Computed values

With r2SCAN, we obtain for C substituting for B in hR24-tungsten triboride (R-3m) (1 of 24 replaced) a lattice constant a of 5.167 Å, a lattice constant c of 9.444 Å, a mean distance from the doped site to its 3 nearest neighbours of 1.656 Å and a change in volume per atom of -0.403 %.

Calculations on a (10-10) film of CuRh3Ti2 (thickness ≈ 7 Å, indexed as {211} in the underlying cubic cell, Ag substituted for the outermost Cu) with PBEsol yield a work function of 4.2 eV.